First-principles data

| Compound | Symmetry | measured | Functional | Result |
|---|---|---|---|---|
| tetragonal InTe | - | density 6.29 g/cm³ (298 K) | r2SCAN | ρ 6.04 g/cm3; formation energy ΔEcp relative to the most competing phases 93 meV per atom; cohesive energy (E_coh) 2.72 eV per atom |
| YNi2P2 | I4/mmm | - | r2SCAN | magnetic moment per atom 0.00 μ_B/atom |